First-principles data

With r2SCAN, we obtain for Nb₅B₃ (Amm2, no. 38) a crystal density of 7.89 g/cm3, a formation energy with respect to competing phases of 17 meV per atom, a crystal binding energy relative to isolated atoms of 6.99 eV per atom and a DOS at the Fermi level of 0.36 per eV per atom.

Calculations on Ti3Nb2Sb (P-1) with r2SCAN yield a crystal density of 6.96 g/cm3, a formation energy with respect to competing phases of 7 meV per atom, a crystal binding energy relative to isolated atoms of 5.20 eV per atom and a DOS at the Fermi level of 0.99 per eV per atom.

Calculations on TiPtCu₂ (Pm, no. 6) with r2SCAN yield a crystal density of 11.39 g/cm3, a crystal binding energy relative to isolated atoms of 5.05 eV per atom and a DOS at the Fermi level of 0.299 per eV per atom.

Calculations on MgNi₃C (Pm3̄m, no. 221) with PBEsol yield a crystal density of 6.57 g/cm3, a formation energy with respect to competing phases of 45 meV per atom and a DOS at the Fermi level of 1.07 per eV per atom.

With r2SCAN, we obtain for Y2Co3Ni (R-3m) a crystal density of 7.38 g/cm3, a formation energy with respect to competing phases of 33 meV per atom, a crystal binding energy relative to isolated atoms of 4.69 eV per atom and a DOS at the Fermi level of 0.30 per eV per atom.

With r2SCAN, we obtain for BaRh₂SiS₆ (Cc, no. 9) a crystal density of 4.04 g/cm3, a formation energy with respect to competing phases of 33 meV per atom and a crystal binding energy relative to isolated atoms of 4.60 eV per atom.

Calculations on Ba₂NiRuTe₆ (P1̄, no. 2) with r2SCAN yield a crystal density of 6.19 g/cm3, a formation energy with respect to competing phases of 133 meV per atom, a crystal binding energy relative to isolated atoms of 3.77 eV per atom and a DOS at the Fermi level of 0.23 per eV per atom.

With r2SCAN+U, we obtain for NiUO4 (I41md) a crystal density of 7.79 g/cm3 and a formation energy with respect to competing phases of 27 meV per atom.